Computed values

NaLiInSbS<sub>4</sub> (space group No. 10) was studied in revPBE0, where its calculated bandgap equals 2.4 eV.
Within HSE06, La<sub>2</sub>TiZnAs<sub>2</sub>O<sub>2</sub> (space group No. 115) (+1.5% [100] uniaxial strain, lateral dimensions fixed) is found to have a calculated bandgap of 0.0 eV.